Computed values

We ran the Boltzmann equation for a metal (r2SCAN, scaled by Ziman's formula, with PBEsol's spin-orbit correction) on BaPt3Zn2 [P6/mmm, No. 191] (spin-orbit: if heavy) and found that its phonon contribution to the resistivity at 77 K from Ziman's formula with the r2SCAN functional and any spin-orbit coupling (SOC) correction is 2.57 μΩ·cm.
When Ta [Im-3m] is calculated with the Boltzmann equation for a metal (r2SCAN, scaled by Ziman's formula, with PBEsol's spin-orbit correction), the phonon contribution to the resistivity at 77 K from Ziman's formula with the r2SCAN functional and any spin-orbit coupling (SOC) correction is 2.85 μΩ·cm.
We ran the Boltzmann equation for a metal (r2SCAN, scaled by Ziman's formula, with PBEsol's spin-orbit correction) on CsAu2In3 [P-3m1] (spin-orbit: if heavy) and found that its phonon contribution to the resistivity at 77 K from Ziman's formula with the r2SCAN functional and any spin-orbit coupling (SOC) correction is 8.05 μΩ·cm.
We ran the Boltzmann equation for a metal (r2SCAN, scaled by Ziman's formula, with PBEsol's spin-orbit correction) on Hf2InC [R-3m, No. 166] (spin-orbit: if heavy) and found that its phonon contribution to the resistivity at 77 K from Ziman's formula with the r2SCAN functional and any spin-orbit coupling (SOC) correction is 2.01 μΩ·cm.
We ran the Boltzmann equation for a metal (r2SCAN, scaled by Ziman's formula, with PBEsol's spin-orbit correction) on Y5Sb4Se [I4/m, No. 87] (spin-orbit: if heavy) and found that its phonon contribution to the resistivity at 77 K from Ziman's formula with the r2SCAN functional and any spin-orbit coupling (SOC) correction is 3.60 μΩ·cm.
We ran the Boltzmann equation for a metal (r2SCAN, scaled by Ziman's formula, with PBEsol's spin-orbit correction) on CsIr2As2 [I4/mmm, No. 139] (spin-orbit: if heavy) and found that its phonon contribution to the resistivity at 77 K from Ziman's formula with the r2SCAN functional and any spin-orbit coupling (SOC) correction is 5.38 μΩ·cm.
We ran the Boltzmann equation for a metal (r2SCAN, scaled by Ziman's formula, with PBEsol's spin-orbit correction) on Y4Sb3Te5 [P-4m2] (spin-orbit: if heavy) and found that its phonon contribution to the resistivity at 77 K from Ziman's formula with the r2SCAN functional and any spin-orbit coupling (SOC) correction is 4.83 μΩ·cm.
When B2 TaW (spin-orbit: if heavy) is calculated with the Boltzmann equation for a metal (r2SCAN, scaled by Ziman's formula, with PBEsol's spin-orbit correction), the phonon contribution to the resistivity at 77 K from Ziman's formula with the r2SCAN functional and any spin-orbit coupling (SOC) correction is 1.08 μΩ·cm.